Calculated properties

Cu3Au-type Ni3In by r2SCAN meta-GGA → theoretical density 9.55 g/cm^3, E_hull (compound itself excluded from the hull) 71 meV atom⁻¹, atomisation energy per atom 4.13 eV atom⁻¹, DOS at the Fermi level 0.67 per eV per atom
Y3Ti4O12 (yttrium titanium oxide) (No. 229) by r2SCAN meta-GGA → theoretical density 4.78 g/cm^3, E_hull (compound itself excluded from the hull) 199 meV atom⁻¹, atomisation energy per atom 6.83 eV atom⁻¹, DOS at the Fermi level 0.22 per eV per atom
Sr3Lu4O9 (strontium lutetium oxide) (No. 155) by r²SCAN+rVV10 → theoretical density 7.58 g/cm^3, E_hull (compound itself excluded from the hull) 79 meV atom⁻¹, atomisation energy per atom 6.66 eV atom⁻¹
Ca4Te3S (No. 160) by r2SCAN meta-GGA → theoretical density 2.94 g/cm^3, E_hull (compound itself excluded from the hull) 324 meV atom⁻¹, atomisation energy per atom 4.00 eV atom⁻¹
Hf-Pd compound Hf2Pd (No. 139) by r2SCAN meta-GGA → theoretical density 13.31 g/cm^3, E_hull (compound itself excluded from the hull) -46 meV atom⁻¹, atomisation energy per atom 6.12 eV atom⁻¹, DOS at the Fermi level 0.57 per eV per atom
pyrochlore Dy2Pt2O7 by PBE0 → theoretical density 10.53 g/cm^3, E_hull (compound itself excluded from the hull) -150 meV atom⁻¹
Ba3Cu2O5 (barium copper oxide) (No. 71) by r²SCAN+U → theoretical density 6.31 g/cm^3, E_hull (compound itself excluded from the hull) 25 meV atom⁻¹
NdCoSi2 (neodymium cobalt silicide) (No. 63) by r2SCAN meta-GGA → theoretical density 6.29 g/cm^3, E_hull (compound itself excluded from the hull) -19 meV atom⁻¹, DOS at the Fermi level 0.47 per eV per atom
HfZr2N4 (hafnium zirconium nitride) (No. 63) by r2SCAN meta-GGA → theoretical density 8.14 g/cm^3, E_hull (compound itself excluded from the hull) 59 meV atom⁻¹, atomisation energy per atom 7.04 eV atom⁻¹
Ti-Fe-Zn compound Ti4FeZn (No. 123) by r2SCAN meta-GGA → theoretical density 5.75 g/cm^3, E_hull (compound itself excluded from the hull) 20 meV atom⁻¹, atomisation energy per atom 4.29 eV atom⁻¹, DOS at the Fermi level 0.59 per eV per atom
Hg3TeSe2 (No. 9) by r²SCAN+rVV10 → theoretical density 7.97 g/cm^3, E_hull (compound itself excluded from the hull) 21 meV atom⁻¹, atomisation energy per atom 1.89 eV atom⁻¹, DOS at the Fermi level 0.01 per eV per atom
rhodium dioxide (No. 136) by r2SCAN meta-GGA → theoretical density 7.18 g/cm^3, E_hull (compound itself excluded from the hull) -211 meV atom⁻¹, atomisation energy per atom 4.65 eV atom⁻¹, DOS at the Fermi level 0.43 per eV per atom [lab value: density = 7.2 g/cm³]
YZrNi2P2 (P-3m1) by r2SCAN meta-GGA → theoretical density 6.31 g/cm^3, E_hull (compound itself excluded from the hull) 16 meV atom⁻¹, atomisation energy per atom 5.61 eV atom⁻¹, DOS at the Fermi level 0.42 per eV per atom
LaRhTeO6 (P312) by r²SCAN+rVV10 → theoretical density 6.33 g/cm^3, E_hull (compound itself excluded from the hull) -40 meV atom⁻¹, atomisation energy per atom 5.24 eV atom⁻¹
Na2HgF6 (Pnnm) by r2SCAN meta-GGA → theoretical density 4.20 g/cm^3, E_hull (compound itself excluded from the hull) 20 meV atom⁻¹, atomisation energy per atom 2.79 eV atom⁻¹
Ti4CN3 (No. 166) by r2SCAN meta-GGA → theoretical density 5.29 g/cm^3, E_hull (compound itself excluded from the hull) 11 meV atom⁻¹, atomisation energy per atom 6.81 eV atom⁻¹, DOS at the Fermi level 0.35 per eV per atom